surface reaction HCOOH* → COOH* + H* on the (111) face of rhodium at an initial methylcyclopentadienyl (MeCp) coverage of 1.9 nm⁻², surface cell area 1.57 nm²; optB88-vdW//rev-vdW-DF2 (remark: the same calculation in rev-vdW-DF2 missed its lab check on clean surfaces' barriers; any barrier to entering the layer is left out); ETS − E(gas-phase reactant) -0.28 eV